AlIn3O6 (Cm) by DFT (PBEsol) => mean distance between the In site and its first-shell neighbors 2.125 Å